Calculated properties

According to GFN1-xTB (tight binding), trigonal Ge<sub>10</sub>Si<sub>3</sub>C<sub>3</sub> in P3m1 has a N(E) within ~0.4 eV of E<sub>F</sub> of 0.164 states/eV per atom. At the v2-sregTM level, tetragonal Zn<sub>3</sub>Ca<sub>2</sub> in P4/mbm shows a N(E) within ~0.4 eV of E<sub>F</sub> of 0.702 states/eV per atom. According to PBEsol, a gold atom occupying a cobalt lattice site (Au<sub>Co</sub>) (next to 4 Al, 4 Co and 4 Ta) in tetragonal Al<sub>3</sub>Co<sub>3</sub>NbTa in P4mm (1 out of 12) has a N(E) within ~0.4 eV of E<sub>F</sub> of 0.801 states/eV per atom, a spin polarization P close to the Fermi level of -2.60 %, a total magnetization of the cell of 2.943 μ_B and a largest on-site spin moment of 0.422 μ_B. According to r2SCAN, a sodium atom occupying a titanium lattice site (Na<sub>Ti</sub>) in B11 AuTi in P4/nmm (dopant: Na, 25%) has a N(E) within ~0.4 eV of E<sub>F</sub> of 1.012 states/eV per atom. According to HSE06, tetragonal Al<sub>4</sub>GaInCdLa in P4mm has a N(E) within ~0.4 eV of E<sub>F</sub> of 0.283 states/eV per atom. According to r2SCAN+rVV10, Sc2ZnAl3 in Pmm2 has a N(E) within ~0.4 eV of E<sub>F</sub> of 0.449 states/eV per atom. At the HSE06 level, monoclinic NiPdRu<sub>2</sub>SiGe<sub>3</sub> in Cm shows a N(E) within ~0.4 eV of E<sub>F</sub> of 0.204 states/eV per atom and a ΔE<sub>mix</sub> vs. Pm Ru<sub>2</sub>PdNiGe<sub>4</sub> and Pm Ru<sub>2</sub>PdNiSi<sub>4</sub> of 6.702 meV atom⁻¹. At the r2SCAN+SOC level, a gold atom occupying a palladium lattice site (Au<sub>Pd</sub>) (4-fold site) in orthorhombic RhPd<sub>3</sub>Y<sub>2</sub>Ge<sub>4</sub> in C222 (1 out of 9) shows a N(E) within ~0.4 eV of E<sub>F</sub> of 0.485 states/eV per atom. According to AM05+U, orthorhombic Ti<sub>4</sub>MgCaO<sub>8</sub> in Amm2 has a N(E) within ~0.4 eV of E<sub>F</sub> of 0.426 states/eV per atom. At the mTASK level, trigonal W<sub>3</sub>NbS<sub>3</sub>Se<sub>5</sub> in P3m1 shows a N(E) within ~0.4 eV of E<sub>F</sub> of 0.243 states/eV per atom. At the LDA level, rhombohedral Bi<sub>6</sub>Ag<sub>13</sub>Mn<sub>2</sub>O<sub>18</sub> in R3m (pair in the close arrangement) shows a N(E) within ~0.4 eV of E<sub>F</sub> of 0.168 states/eV per atom, a spin polarization P close to the Fermi level of 23.14 %, a total magnetization of the cell of 4.72 μ_B and a largest on-site spin moment of 2.291 μ_B. According to r2SCAN, B2 PdMn has a N(E) within ~0.4 eV of E<sub>F</sub> of 0.481 states/eV per atom and a largest on-site spin moment of 4.107 μ_B. In the lab, PdMn (CuAuI type, P4/mmm) shows an ordered moment of 4.4 μB (for Mn, 298 K, neutron diffraction). According to HSE06, a lead atom occupying a germanium lattice site (Pb<sub>Ge</sub>) in orthorhombic Cu<sub>2</sub>GeS<sub>3</sub> in Imm2 (1 out of 5) has a N(E) within ~0.4 eV of E<sub>F</sub> of 0.144 states/eV per atom. At the BEEF-vdW level, neutral titanium on the gold site (Ti<sub>Au</sub>) in hexagonal AuTi<sub>3</sub>N<sub>2</sub> in P6<sub>3</sub>/mmc (48-atom simulation cell) shows a N(E) within ~0.4 eV of E<sub>F</sub> of 0.627 states/eV per atom. According to HSE06, Pt6AgSn in P4/mmm has a N(E) within ~0.4 eV of E<sub>F</sub> of 0.682 states/eV per atom. According to HSE06, Ti<sub>3</sub>C<sub>2</sub>Si MAX phase has a N(E) within ~0.4 eV of E<sub>F</sub> of 0.250 states/eV per atom. At the HSE06 level, a cobalt atom occupying a platinum lattice site (Co<sub>Pt</sub>) (10-fold site) in tetragonal Al<sub>21</sub>Pt<sub>8</sub> in I4<sub>1</sub>/a (1 out of 16) shows a N(E) within ~0.4 eV of E<sub>F</sub> of 0.174 states/eV per atom. According to WC, a palladium atom occupying a silver lattice site (Pd<sub>Ag</sub>) (site 2 of 4) in tetragonal SnGa<sub>2</sub>Ag<sub>9</sub> in P4/mmm (1 out of 18) (remark: doubtful) has a N(E) within ~0.4 eV of E<sub>F</sub> of 0.351 states/eV per atom. According to PBEsol, NiGaSi2O6 in R3 has a N(E) within ~0.4 eV of E<sub>F</sub> of 0.298 states/eV per atom, a spin polarization P close to the Fermi level of -88.51 % and a largest on-site spin moment of 1.040 μ_B. According to r2SCAN, Hf3Zr3ZnBi2 in P31m has a N(E) within ~0.4 eV of E<sub>F</sub> of 0.542 states/eV per atom. At the TASK level, tetragonal Ni<sub>2</sub>PtFe<sub>2</sub> in P4mm shows a N(E) within ~0.4 eV of E<sub>F</sub> of 0.769 states/eV per atom, a spin polarization P close to the Fermi level of -59.35 % and a largest on-site spin moment of 3.210 μ_B. According to TM, orthorhombic GaScMg in Pnma has a N(E) within ~0.4 eV of E<sub>F</sub> of 0.585 states/eV per atom. At the HSE06 level, a neutral calcium monovacancy (V<sub>Ca</sub>) (12-fold site) in monoclinic AgCa<sub>5</sub> in C2/m (36-atom simulation cell) shows a N(E) within ~0.4 eV of E<sub>F</sub> of 0.833 states/eV per atom. According to r2SCAN+SOC, an arsenic atom occupying a gallium lattice site (As<sub>Ga</sub>) in GaNb<sub>2</sub>C MAX phase in P6<sub>3</sub>/mmc (1 out of 8) has a N(E) within ~0.4 eV of E<sub>F</sub> of 0.417 states/eV per atom. According to HSE06, ZnSn3Te4 in P4/mmm has a N(E) within ~0.4 eV of E<sub>F</sub> of 0.186 states/eV per atom. According to vdW-DF-cx, orthorhombic ZnCa<sub>3</sub> in Pnma has a N(E) within ~0.4 eV of E<sub>F</sub> of 1.048 states/eV per atom. According to LDA, a neutral zinc monovacancy (V<sub>Zn</sub>) (next to 2 Ni and 9 Zn) in orthorhombic Zn<sub>6</sub>Ni in Cmcm (28-atom simulation cell) has a N(E) within ~0.4 eV of E<sub>F</sub> of 0.314 states/eV per atom. According to HSE06, neutral iron on the chromium site (Fe<sub>Cr</sub>) in tetragonal GaFeCr<sub>2</sub>N in P4/mmm (30-atom simulation cell) has a N(E) within ~0.4 eV of E<sub>F</sub> of 0.294 states/eV per atom, a spin polarization P close to the Fermi level of 19.75 %, a total magnetization of the cell of 56.18 μ_B and a largest on-site spin moment of 2.978 μ_B. According to optPBE-vdW, a silver atom occupying a magnesium lattice site (Ag<sub>Mg</sub>) (4-fold site) in β′-Mg<sub>9</sub>Si<sub>5</sub> (1 out of 18) has a N(E) within ~0.4 eV of E<sub>F</sub> of 0.221 states/eV per atom. According to vdW-DF2, Ru substituting for Rh in Hf2Ti3Rh in R-3m (1 in 4) has a N(E) within ~0.4 eV of E<sub>F</sub> of 1.397 states/eV per atom. At the LDA level, a neutral interstitial hydrogen atom (H<sub>i</sub>) in rhombohedral BiSnCa<sub>2</sub>O<sub>6</sub> in R3 (30-atom simulation cell) shows a N(E) within ~0.4 eV of E<sub>F</sub> of 0.093 states/eV per atom. According to LDA, Pt4S5Te3 in Pm has a N(E) within ~0.4 eV of E<sub>F</sub> of 0.298 states/eV per atom.